SiO on the (0001) surface of ruthenium precovered with 15.7 silicon atoms per nm², 1.02 nm² cell by rev-vdW-DF2 (remark: the layer is metastable) → net adsorbate charge (Bader partitioning of the electron density) -0.64 e, work function change upon adsorption, ΔΦ -0.01 eV, largest harmonic frequency of the adsorbed species 684 cm⁻¹
layered hexagonal (held flat) Al0.67Sc0.33N with Lu on 12.5% of the cation sites, stress-free, one quasi-random Al26Sc16Lu6N48 cell by r²SCAN+rVV10 → average Bader charge per Al atom 2.50 e, average Bader charge per Sc atom 1.88 e, average Bader charge per Lu atom 1.92 e, average Bader charge per N atom -2.22 e
an isolated pair of neutral B and Fe atoms, lowest electronic state found, head-on collision, by centre-of-mass energy by scalar-relativistic ωB97M-V (remark: not checked against measurements) → internuclear separation at closest approach for E = 1 eV 1.296 Å, internuclear separation at closest approach for E = 3 eV 1.210 Å, internuclear separation at closest approach for E = 10 eV 1.058 Å, internuclear separation at closest approach for E = 30 eV 0.882 Å, internuclear separation at closest approach for E = 100 eV 0.677 Å, internuclear separation at closest approach for E = 300 eV 0.4962 Å
FeCl2(H2O)4(aq) + Cl⁻ = FeCl3(H2O)2⁻ + 2 H2O by ωB97M-V/SMD//B3LYP-D4 with no outer waters (remark: this method missed its lab check; the method's mean absolute error on like measurements is 8.1 log units) → log10 of the association constant at 25 °C 7.0, Δ_rG⦵(25 °C) -40.2 kJ mol⁻¹
dried amorphous SiO2, with strained, exposed Si and 1.4 free OH per nm², N atom (in C9H24N3Zr; bonded to 2 C and Zr, and to Si of the surface) of reacted Zr(NEtMe)4 (split into C9H24N3Zr (on O and Si) and C3H8N (on Si)), coverage 0.69 per nm² by r²SCAN ΔSCF on r²SCAN+rVV10 geometries (remark: not checked against measurements; one small patch, and a learned potential made the glass; the surface is metastable, as it has a lower form; other products may be lower) → N 1s core-level shift with respect to N bound to 2 C and Zr in gaseous Zr(NEtMe)4 2.02 eV, initial-state part of the N 1s shift (relative to N bonded to 2 C and Zr in gaseous Zr(NEtMe)4) 2.40 eV, final-state (screening) part of the N 1s shift (relative to N bonded to 2 C and Zr in gaseous Zr(NEtMe)4) -0.38 eV
low-density amorphous InGaZnO4 (5.24 g/cm³), Ga atom (bonded to 5 O at 1.87 to 2.22 Å), defect-free, quenched sample 6 by HSE06 on r²SCAN geometries (remark: such values missed their lab check; a learned potential made the glass) → C_Q (e²qQ/h) of ⁷¹Ga -22.0 MHz
gas-phase reaction Ge(OEt)4 + NH3 → Ge(NH2)(OEt)3 + EtOH by r²SCAN-D4//PBE0-D3(BJ) (remark: not checked against measurements) → reaction enthalpy at 298 K 30.1 kJ mol⁻¹
gas-phase reaction B2H6 → 2 BH3 by rev-vdW-DF2//PBE0-D3(BJ) (remark: not checked against measurements) → ΔH_d at 298 K (dissociation) 177.2 kJ mol⁻¹
amorphous In-Ga-Zn oxide (In:Ga:Zn = 1:3:2), O atom (bonded to 3 In and 1 Zn; 3.88 Å from the defect) at interstitial H (charge -1; as H on metal; nearest metals In at 1.8 Å, Zn at 2.2 Å, Zn at 2.9 Å, Zn at 2.9 Å and Ga at 3.1 Å) by LAK on r²SCAN geometries (remark: such values missed their lab check; a learned potential made the glass; usually not the lowest form at this charge; includes a lasting rearrangement of the glass) → ¹⁷O NMR quadrupolar coupling parameter C_Q -2.11 MHz
missing O atom with 2 H atoms added, near the boundary of amorphous Al2O3 on amorphous InGaZnO4, 2.5 Å into the amorphous InGaZnO4 from interface 2 by HSE06 (remark: one site in one model) → net spin moment of the cell at charge +2 0.00 Bohr magnetons
the gas-phase dissociative ionization e⁻ + TaCl2(OMe) → TaCl(OMe)⁺ + Cl + 2 e⁻ by r²SCAN-D4//ωB97X-D3(BJ) (remark: not checked against measurements) → thermochemical threshold at 0 K 11.89 eV
amorphous 2:2:1 indium-gallium-zinc oxide, O atom (bonded to 1 In and 2 Ga; 2.33 Å from the defect) at interstitial H (charge +1; as a hydroxyl; nearest metals Ga at 2.5 Å, In at 2.7 Å, Ga at 2.8 Å, Zn at 2.8 Å and In at 2.9 Å) by r²SCAN (remark: not checked against measurements; a learned potential made the glass; without the cell's charged background, about 0.2 eV higher per unit of positive charge; with the core hole its sign may differ) → initial-state O 1s core-level binding energy shift relative to the O average in the defect-free film -0.27 eV, initial-state O 1s core-level shift (CLS) from the same atom's binding energy in the pristine structure 0.10 eV
α-Al2O3 [R-3c], Ir atom occupying an Al lattice site, net spin 0 μB at charge 0 and 1 μB at charge -1 by HISS → generalised configuration coordinate offset ΔQ between the 0 and -1 charge states 1.86 amu^½ Å, largest atomic displacement between the 0 and -1 charge states 0.24 Å
gaseous TaH3Cp2, 10 Pa in 100 Pa of N2 by unimolecular rate theory on PBE0-D3(BJ) (remark: the same calculation in ωB97M-V missed its lab check on main-group rates; the fastest channel needs a change of spin, so may be far slower) → log k upper limit (base 10, k in s⁻¹) for total one-step unimolecular decomposition at 100 °C -0.2, log k upper limit (base 10, k in s⁻¹) for total one-step unimolecular decomposition at 200 °C 3.6, log k upper limit (base 10, k in s⁻¹) for total one-step unimolecular decomposition at 300 °C 5.7, log k upper limit (base 10, k in s⁻¹) for total one-step unimolecular decomposition at 400 °C 6.4, lower-limit temperature for total one-step unimolecular decomposition at 0.01 s⁻¹ 65 °C
titanium carbide (TiC) [Fm-3m], W impurity, rich limits set by the pure elements or spontaneous vacancies, ignoring other compounds by PBEsol on r²SCAN geometries (remark: the same calculation in r2SCAN missed its lab check; this route is in doubt) → equilibrium activation energy Q for diffusion via Ti vacancies in the Ti-rich limit, measured from its lowest-energy site 10.40 eV, activation energy for Ti-vacancy-mediated diffusion at equilibrium under C-rich conditions, referenced to the most stable site 9.73 eV
H3O⁺-mediated Ga–P bond hydrolysis in GaCl2(H2O)–PH2 (GaP cluster model) in aqueous solution, 3 further explicit waters, etchant at 1 mol/L, hydrolysis by r²SCAN-D4/SMD//B3LYP-D4 (remark: this method missed its lab check; the metal has fewer neighbors than in many solids, so may react far more easily than its film; the metal may hold too few waters; ωB97M-V's barriers on metals are below measured ones) → ΔG‡(25 °C, largest rise from reactants or any earlier minimum) 43.3 kJ mol⁻¹, log10(k_Eyring/s⁻¹) per bond at 25 °C with 1 mol/L etchant 5.2
transition state in the aqueous cleavage of the Si-H bond of SiH2(SiH3)-H (a cluster model of silicon) by HF, 3 further explicit waters, etchant at 1 mol/L, direct path with no adduct; at this point: Si-F forms, Si-H breaks and 4 H transfers by ωB97M-V/SMD//B3LYP-D4 → WBI of the Si–H bond to the leaving group 0.46, charge of the central Si in Knizia's intrinsic atomic orbital scheme 0.69 e, leaving H atom charge (IAO) -0.28 e, Wiberg bond order of the Si–F bond being formed 0.39
unimolecular decomposition ZrCl2(NH2)2⁻ → Cl + ZrCl(NH2)2⁻ in vacuum by ωB97M-V//ωB97X-D3(BJ) (remark: not checked against measurements) → D(0 K) 5.15 eV
isolated H⁰–Hf⁰ atom pair, lowest electronic state found, classical scattering by the repulsive part of the potential, Hf striking H at rest, by laboratory energy by scalar-relativistic r²SCAN (remark: not checked against measurements) → nuclear stopping cross section at 17807 eV 233 eV Å², nuclear stopping cross section at 53422 eV 340 eV Å², nuclear stopping cross section at 178073 eV 441 eV Å², nuclear stopping cross section at 534220 eV 490 eV Å²
titanium-doped wurtzite GaN (18.8% of the cation sites) with 6.25% compensating cation vacancies, stress-free, one quasi-random Ga36Ti9N48 cell, single domain by LDA (remark: not checked against measurements) → C11 293 GPa, C12 131 GPa, C13 102 GPa, C33 296 GPa, C44 77 GPa
one Li atom on free-standing pristine monolayer h-BN, at the transition state for passing through by r²SCAN+rVV10 → distortion energy of the sheet 4.75 eV
gaseous BH2Br, name: bromoborane by ωB97M-V//ωB97X-D3(BJ) → ionisation energy (vertical) 10.78 eV, adiabatic ionization energy 10.69 eV
the gas-phase dissociative ionization e⁻ + TaO2Cl → TaOCl + O⁺ + 2 e⁻ by ωB97M-V//ωB97X-D3(BJ) (remark: not checked against measurements; a ground state's spin is unsure; spin-contaminated; lacks the spin-orbit correction) → thermochemical threshold at 0 K 20.65 eV
TiN(001)–amorphous Al2O3–TiN(001) junction, mean line of the regular N atoms inside the electrode in a stack by r²SCAN ΔSCF (remark: one small model of the interface; the stack has a lower, rebuilt form) → N 1s core-electron binding energy (CEBE) from the Fermi level, with one-line calibration to experiment 397.13 eV
the reaction Co(tmeda)Cl* → Co(tmeda)* + Cl* on Al/Co-terminated CoAl(110), tmeda: tetramethylethylenediamine by harmonic transition-state theory on r²SCAN+rVV10//rev-vdW-DF2 (remark: the same calculation in rev-vdW-DF2 missed its lab check on barriers; the energy of spin polarization is rev-vdW-DF2's; the program warned about an electronic state; may be too high, as its change with spin is borrowed; the slab's lower magnetic state isn't used) → log10(k_f/s⁻¹) at 200 °C 11.4, log10(k_f/s⁻¹) at 300 °C 11.6, log10(k_f/s⁻¹) at 400 °C 11.8, log10 of the reverse rate constant in s⁻¹ at 300 °C, per site at unit coverages 5.3
one Cl atom replacing one O atom in amorphous Ga-Zn oxide (Ga:Zn atomic ratio 5:1), at an O site originally bonded to Ga at 1.84 Å, Ga at 1.92 Å, Ga at 1.96 Å by HISS (remark: a learned potential made the glass; not checked against measurements; one site in one model) → (+1/-1) CTL below the CBM -0.12 eV
AlHMe2 adsorbed on bare anatase TiO2(101), coverage 0.86 per nm², intact by r²SCAN+rVV10 → shortest H(adsorbate)-Ti(surface) bond length 1.88 Å, shortest Al(adsorbate)-O(surface) bond length 1.83 Å, maximum adsorption-induced Al–H bond length change 0.146 Å
freestanding (011)-oriented ZrO2 thin film 4 cation layers thick, cut from the ferroelectric orthorhombic Pca2_1 phase, polar axis c, bare, faces named by its polarization as cut by r²SCAN+rVV10 (remark: not checked against measurements; the film left that phase as it relaxed, and what it became depends on the search) → excess normal force per unit width per face along the 5.27 Å cell edge (positive in tension) -2.11 N/m, surface excess stress per side of the slab, at right angles to the 5.27 Å cell axis (negative if compressive) 6.47 N/m, excess shear stress per face along the 5.27 Å cell edge (absolute value) 0.01 N/m
crystalline InGaZnO4 (R3m) at a substitutional Ce doping level of 1.4×10²¹/cm³ (Ga-site fraction 11.1%), crystal with Ga and Zn in separate layers, periodic array of neutral dopants, at the undoped r2SCAN lattice, no spin-orbit coupling by LAK on r²SCAN geometries (remark: not checked against measurements; dopant states pin the Fermi level, so the carrier count is an estimate) → electron–dopant scattering potential (rms matrix element × cell volume) for states 0.73 Å⁻¹ apart and 1.51 eV from the band edge 77 eV Å³
P4mm BaTiO3(001) ferroelectric capacitor with RuO2-terminated SrRuO3(001) top and bottom electrodes in short circuit, 17 cation planes thick, ending in BaO, cubic perovskite SrRuO3 strained to fit the film, abrupt single-domain model, with Ca in place of all the outermost cations at its top interface, polarized away from the top interface, planes counted from the interface that the polarization points away from by r²SCAN+rVV10 (remark: not checked against measurements) → layer-averaged cation Bader charge (cation layer 1) 1.64 e, layer-averaged cation Bader charge (cation layer 2) 2.31 e, layer-averaged cation Bader charge (cation layer 3) 1.56 e, layer-averaged cation Bader charge (cation layer 4) 2.30 e, layer-averaged cation Bader charge (cation layer 5) 1.56 e, layer-averaged cation Bader charge (cation layer 6) 2.30 e
hydrogenated amorphous silicon carbonitride (SiCN:H) with 39% H (modelled as Si36N22C28H54), one triplet O2 molecule, at one cell's lowest site, centred 2.69 Å from the nearest atom of the undisturbed glass, closest contact O to H 2.53 Å by r²SCAN on r²SCAN+rVV10 geometries (remark: not checked against measurements; the glass is a bond-switching model; the search can miss sites where the gas takes an electron or reacts) → incorporation energy relative to the isolated gas species (negative if bound) -0.08 eV
gaseous MoCl5(NCO), name: pentachloro(isocyanato)molybdenum by ωB97M-V without VV10//ωB97X-D3(BJ) (remark: not checked against measurements) → static isotropic electronic polarizability α_iso 24.3 Å^3